DFT results

Within DFT-PBE, NbTi<sub>3</sub>Si<sub>4</sub> in Pmmm is found to have a density of states within about 0.4 eV of the Fermi level of 0.600 states/eV per atom.

A S substitutional on N (S<sub>N</sub>) (site 3 of 3) in BaSi<sub>6</sub>N<sub>8</sub> in Imm2 (substituted fraction x = 1/16) was studied in AM05 (remark: doubtful), where its net spin moment of the cell equals 0.111 μB and its largest spin moment on one atom equals 0.005 μB.

Within PET-OMat-S (machine-learned potential), Mg8LaPr3 in P-4m2 is found to have a bulk modulus of 36 GPa.

the FeB-type TiSi(001) surface (slab thickness = 7.4 Å) was studied in DFT-PBE, where its work function equals 4.08 eV.

Within PBE+D3(BJ), the neutral Sb vacancy (V<sub>Sb</sub>) in L-SbOF (24-atom host supercell) is found to have a mean outward shift of the defect site's first shell of neighbours of 0.258 Å and a largest shift of a host atom of 1.025 Å.

Sc<sub>2</sub>Ge<sub>2</sub>S<sub>5</sub> in P-3m1 was studied in rev-vdW-DF2, where its calculated widest gap near the Fermi level equals 0.948 eV and its calculated gap between filled and empty levels equals 0.948 eV.

Within PET-OMat-S (machine-learned potential), Nb<sub>5</sub>VN<sub>3</sub> in Cm is found to have a lowest optical phonon at the zone centre (negative if imaginary) of 133.3 cm⁻¹.

Within DFT-r2SCAN, a neutral Sn vacancy in SnSi3Ge4 in P-43m (32-atom cell) is found to have a mean outward shift of the defect site's first shell of neighbours of -0.259 Å and a largest shift of a host atom of 0.259 Å.